First-principles data

Al on N's site in a stack of monoclinic HfO2(010) between TiN(001) electrodes with 7.5 more O per nm², in the electrode's outer plane at interface 1, at a site bonded to 5 Ti, 9.4×10¹³ per cm²; DFT-PBEsol (remark: one site in one model; the defect moves or rebonds away from this site; includes another atom's leaving its site; includes a wider rearrangement of the stack; not checked against measurements); formation energy at the electrode's Fermi level (against fcc Al and N2 molecules) -3.23 eV
Al on Hf's site in a stack of monoclinic HfO$_2$(010) between Mo(110) electrodes, distance to the outermost electrode plane 10.4 Å, interface 1, in HfO$_2$ (monoclinic), coordination 7 O, sheet density 9.4×10¹³ cm⁻²; DFT-r2SCAN (remark: one site in one model; not checked against measurements); formation energy at the Fermi level of the electrode, with fcc Al and hcp Hf as reservoirs 2.30 eV
nitrogen substituted for oxygen in a stack of orthorhombic Hf$_{0.5}$Zr$_{0.5}$O$_2$ sandwiched between tungsten (001) electrodes, 1.8 Å from the outermost atomic plane of the electrode at interface 2, coordinated by 1 W and 2 Zr, 7.5×10¹³ cm⁻²; LAK (remark: one site in one model; not checked against measurements); formation energy with E$_F$ at the electrode Fermi level, relative to N$_2$ and O$_2$ molecules 2.85 eV
F_O defect in a TiN(111)/orthorhombic Hf$_{0.5}$Zr$_{0.5}$O$_2$/TiN(111) capacitor, 1.4 Å from the outermost atomic plane of the electrode at interface 2, coordinated by 2 Hf and 3 Ti, 6.3×10¹³ cm⁻²; DFT-HSE06 (remark: one site in one model; the defect moves or rebonds away from this site; run without spin; not checked against measurements); formation energy with E$_F$ at the electrode Fermi level, relative to F$_2$ and O$_2$ molecules 1.10 eV